Calculated properties

Crystal  Symmetry  System  Theory  Remark  Formation enthalpy [eV]
orthorhombic CaGaAlS4  #63  neutral vacancy on the sulfur sublattice (V_S) (4-fold site), 56-atom supercell, referenced to the pure elements  PBEsol  -  3.3
orthorhombic I  #63  neutral iodine self-interstitial (I_i), 32-atom supercell, referenced to the pure elements  LDA  doubtful: it includes the strain energy of another functional's geometry  0.8
tetragonal Sc2CoNiGa10  #123  neutral vacancy on the scandium sublattice (V_Sc), 28-atom supercell, referenced to the pure elements  PBEsol  -  2.5
KP2BiS6  P21  neutral Bi vacancy, 40-atom cell, from the pure elements  r²SCAN  -  3.8
rhombohedral Pb7S6Se  #148  neutral vacancy on the lead sublattice (V_Pb) (next to 6 S), 28-atom supercell, referenced to the pure elements  HSE06  doubtful: it includes the strain energy of another functional's geometry  2.7
tetragonal Ag2GaAlO4  #82  neutral vacancy on the silver sublattice (V_Ag) (site 2 of 2), 32-atom supercell, referenced to the pure elements  LDA  doubtful: it includes the strain energy of another functional's geometry  1.2
hexagonal Ca2La3Sn3  #193  neutral hydrogen interstitial defect (H_i), 32-atom supercell, referenced to the pure elements  PBEsol  -  -1.0
orthorhombic YSc6GaN8  #25  neutral yttrium on the scandium site (Y_Sc) (site 5 of 6), 32-atom supercell, referenced to the pure elements  SevenNet-l3i5+D3(BJ) (machine-learned potential)  -  1.3
tetragonal La2Ag4ZnGa3  #115  neutral gallium on the silver site (Ga_Ag) (site 1 of 3), 30-atom supercell, referenced to the pure elements  HSE06  doubtful: it includes the strain energy of another functional's geometry  -0.8
monoclinic CrRu5  #8  neutral chromium on the ruthenium site (Cr_Ru) (site 1 of 5), Cr-rich case, periodic cell with 36 atoms  r²SCAN  -  0.6
monoclinic Sc4SiTe3  #13  neutral vacancy on the silicon sublattice (V_Si), 32-atom supercell, referenced to the pure elements  PBEsol  -  3.0
orthorhombic Pd5Si  #63  neutral vacancy on the palladium sublattice (V_Pd) (next to 12 Pd), Si-rich case, periodic cell with 36 atoms  TM  doubtful: it includes the strain energy of another functional's geometry  1.2
tetragonal BaMnIrAs2  #119  neutral vacancy on the manganese sublattice (V_Mn), 25-atom supercell, referenced to the pure elements  r²SCAN  not the ground state  0.9
tetragonal Ca2Pt4CuGe3  #115  neutral vacancy on the platinum sublattice (V_Pt) (site 2 of 3), 30-atom supercell, referenced to the pure elements  PBEsol  -  1.2
Sc4CdZnO8  F-43m  neutral O interstitial, 28-atom cell, from the pure elements  r²SCAN  -  1.4
orthorhombic ZnInNO  #26  neutral vacancy on the oxygen sublattice (V_O), 32-atom supercell, referenced to the pure elements  MACE-MPA-0 (machine-learned potential)  -  3.9